First-principles data

Within rVV10, neutral V$_{Ti}$ in Zr$_{2}$Ti$_{2}$Se$_{5}$Te$_{3}$ in P1, no. 1 (supercell of 36 atoms) is found to have a mean radial displacement of the defect's first coordination shell (positive outward) of 0.033 Å and a largest displacement magnitude among host-lattice atoms of 0.318 Å.
Neutral Cu$_{Ca}$ in Ca$_{2}$CuN$_{2}$ in I4/mmm, no. 139 (supercell of 25 atoms) was studied in r2SCAN meta-GGA, where its density of states within about 0.4 eV of the Fermi energy equals 0.509 states/eV per atom.
Within r2SCAN meta-GGA, a sheet of Hf2PSe2 in R-3m (1 layer) is found to have a density of states within about 0.2 eV of the Fermi energy of 0.293 states/eV per atom.
Within DFT (PBEsol), Ni$_{Fe}$ in Zr$_{5}$Fe$_{2}$Pd in I4/mcm, no. 140 (on 1 of 8 sublattice sites) is found to have a density of states within about 0.4 eV of the Fermi energy of 1.016 states/eV per atom.
La substituting for Zr in ZrS3 in P21/m (1 in 8) was studied in vdW-DF2, where its M$_{tot}$ per cell equals 0.999 Bohr magnetons and its largest local spin magnetic moment μ$_{spin}$ equals 0.105 Bohr magnetons.
Neutral Y$_{Sc}$ in YScZn$_{6}$ in P4/mmm, no. 123 (32 atoms per supercell, pure elements as reference) was studied in r2SCAN meta-GGA, where its E$_{f}$ equals 0.03 eV.
Neutral H$_{i}$ in AuCu$_{7}$Sn$_{8}$ in P2/m, no. 10 (32 atoms per supercell, pure elements as reference) was studied in r2SCAN meta-GGA, where its E$_{f}$ equals 0.87 eV.
Within r2SCAN meta-GGA, Ta$_{Zr}$ (next to 12 Zn and 4 Zr) in ScZr$_{3}$Zn$_{8}$ in P3m1, no. 156 (on 1 of 9 sublattice sites) is found to have an energy of substitution of 0.72 eV.